DFT results

| Crystal | Space group | Case | Functional | Remark | Result |
|---|---|---|---|---|---|
| hydroxylated monoclinic HfO2 (-111) facet with 2.3 terminal OH and 2.3 μ-OH groups per nm² | - | C atom (bonded to 2 H, C and S) of intact adsorbed EtSH, coverage 0.76 per nm² | PBEsol ΔSCF on r2SCAN+rVV10 geometries | its lab check passed, but had no case like this | C 1s binding energy (referenced to the vacuum level of the adsorbate-free surface, calibrated to one measured line) 290.41 eV |
| amorphous 2:1:1 indium-gallium-zinc oxide | - | O atom (bonded to 2 In and 1 Ga; 3.96 Å from the defect) at interstitial H (charge -1; as H on metal; nearest metals Zn at 1.7 Å, In at 2.0 Å, Ga at 2.7 Å, In at 3.2 Å and In at 3.3 Å) | LAK on r2SCAN geometries | such values missed their lab check; a learned potential made the glass; usually not the lowest form at this charge | ¹⁷O NMR quadrupolar coupling parameter C_Q 4.75 MHz |
| methyl-terminated amorphous SiO2 with residual OH (2.8 Si-CH3 and 1.4 OH per nm²), a model of SiOCH | - | reaction O-H* + GeH4 → O-GeH3* + H2, 1.45 nm² cell, gas at 10 Pa | transition-state theory on optB88-vdW//r2SCAN+rVV10 | not checked against measurements; one patch of a glass that a learned potential made; the slab may have a lower form | Arrhenius activation energy for desorption of the gaseous product at 250 °C 0.00 eV; log10(k_des/s⁻¹) of the gaseous product at 250 °C 12.2 |
| amorphous 1:1:2 indium-gallium-zinc oxide | - | O atom (bonded to 1 Ga and 3 Zn; 3.46 Å from the defect) at interstitial H (charge -1; as a hydroxyl; nearest metals In at 2.5 Å, In at 2.6 Å, Zn at 2.6 Å, Zn at 2.8 Å and In at 2.9 Å) | r²SCAN | not checked against measurements; a learned potential made the glass; metals trap two of the electrons, and in HSE06 such forms are almost never as stable as charge +1; without the cell's charged background, about 0.2 eV higher per unit of positive charge; with the core hole its sign may differ | O 1s binding energy shift without final-state effects, relative to the O average in the defect-free film -0.70 eV; initial-state oxygen 1s core-electron binding energy minus that of the same atom without the defect -0.20 eV |
| alpha-Ti | P6_3/mmc | scandium substitutional (Sc_Ti) | GGA-PBEsol | this method missed its lab check | defect relaxation volume 5.1 Å³; strain derivative of the formation energy under tensile biaxial strain in the (001) plane -57 meV/%; dE_f/dε (uniaxial stress ∥ [100], tensile ε > 0) -16 meV/% |
| HfZrO4 | Pc | Na migration by the interstitial mechanism, an ordered alloy, path: the lowest for long-range travel along one line, charge +1 | GGA-PBEsol | not checked against measurements | migration barrier 2.11 eV |
| a-In-Ga-O (cation ratio In:Ga = 1:1) | - | O atom (neighbours Ga at 1.85 Å (which has 4 O), Ga at 1.86 Å (3 O), In at 2.16 Å (5 O); 2.89 Å from the defect) at an O vacancy (charge +1; the missing O was bonded to 3 Ga; nearest metals Ga at 2.0 Å, Ga at 2.0 Å, Ga at 2.4 Å, In at 3.4 Å and Ga at 3.7 Å) | r²SCAN | a learned potential made the glass; it may ionize in a larger cell; this form is never the stable one in HSE06 | l = 0 component of the spin population in the atom's PAW augmentation sphere 0.010 electrons; p component of the local spin magnetization in the PAW sphere 0.038 electrons |
| vitreous Al2SiO5 | - | reaction Si-O + HF → Si-F + H-O of one molecule with one Si-O bond, at one 1.72 Å bond picked for a low transition state, with the attacked Si bonded to 5 O, and the leaving O to 1 Si and 2 Al at angles of 98° and 132° to the bond | r2SCAN+rVV10 | this method missed its lab check on reaction energies; a learned potential made the glass; the search is unsure in glasses with a metal; the molecule splits at another bond first | energy of the product minus that of the free molecule plus the empty glass -0.59 eV |
| Si substituting for Co at the coincidence interface of Si-terminated CoSi2(111) with N-terminated wurtzite AlN(000-1) | - | one antisite atom per 1.10 nm², matched at 9:13 surface cells, rotated by 13.9°, AlN strained by 0.7% and 0.7% | GGA-PBEsol | the same calculation in r2SCAN missed its lab check; an idealized interface, with no sites tried inside the AlN; the conductor would break within itself first; includes a transfer of charge that parted faces wouldn't have | per-antisite change in the ideal work of separation (Rice–Wang), AlN fracture surface, negative if embrittling -3.88 eV |
| RuAl | Pm-3m | Mg migration by the vacancy mechanism, on Ru's site, paired with a vacancy of Ru, rich limits set by the pure elements or spontaneous vacancies, ignoring other compounds | optB86b-vdW on r2SCAN geometries | the same calculation in r2SCAN missed its lab check; an upper bound; diffusion in real samples may be far faster | Q with thermal equilibrium vacancies (Ru-rich limit) 3.72 eV; Q with thermal equilibrium vacancies (Al-rich limit) 2.46 eV |
| zinc-blende GaSb | - | hydrogen interstitial (H_i), in its lowest form at each charge | r²SCAN | not checked against measurements | charge-state +1 relaxation volume, Fermi level pinned to the valence band edge 15.9 Å³; relaxation volume in charge state +1 with the Fermi level at the conduction band minimum 38.5 Å³; biaxial strain coefficient of the formation energy ((001) plane, tensile strain positive) in charge state +1, Fermi energy at the valence-band maximum -61 meV/%; strain sensitivity of the defect formation energy under [110] uniaxial tensile stress, signed minimum over orientations (q = +1, Fermi level at VBM) -38 meV/%; formation energy change per unit tensile strain under [110] uniaxial stress, highest value over orientations, q = +1, EF at the valence band maximum -21 meV/% |
| SrRu2P2 | I4/mmm | r2SCAN structure | LAK | - | vF (Fermi-surface average) 6.03 ×10⁵ m/s |
| Ge–O bond rupture in Ge(OH)3-OH on reaction with HCl in aqueous medium | - | 3 further explicit waters, etchant at 1 mol/L, its parts already together, associative path | LC-ωPBE-D3(BJ)/SMD//B3LYP-D4 | this method missed its lab check | effective activation Gibbs energy at 25 °C (maximum rise above the lowest preceding minimum, reactants included) 31.2 kJ/mol; lg(k/s⁻¹) per bond from Eyring theory at 25 °C and c(preassociated etchant) = 1 mol/L 7.3 |
| clean Mo(110) | - | band of the antisymmetric N-H stretch of NH2 bonded to two Mo (one mode per cell) at the reacting site after the step NH3 → NH2* + H* (NH3 dissociates at a bond to H), 1.1 nm² cell | r2SCAN+rVV10 | such values missed their lab check in r2SCAN+rVV10; the product may have lower forms | harmonic frequency 3497 cm-1; ν_anh (Morse estimate) 3329 cm-1; harmonic frequency ω of the deuterated analog (D for H) 2577 cm-1 |
| wurtzite BeO | - | lithium replacing beryllium (Li_Be), charge -1 | r²SCAN | - | off-centre shift of lithium relative to the lattice site 0.01 Å |
| tetragonal (P42/nmc) ZrO2 doped with 6.25 at.% Ge (cation basis) | - | clamped to the polar phase's (111) plane at +3% biaxial strain, in its own lowest orientation, one quasi-random Zr30Ge2O64 cell | r2SCAN+rVV10 | the tetragonal cell is distorted, and is tetragonal only on average | ECN of Ge 4.0; mean bond distance of Ge to its bonded neighbours 1.798 Å; ECN of Zr 6.3; mean bond distance of Zr to its bonded neighbours 2.140 Å; ECN of O 2.9; mean bond distance of O to its bonded neighbours 2.103 Å |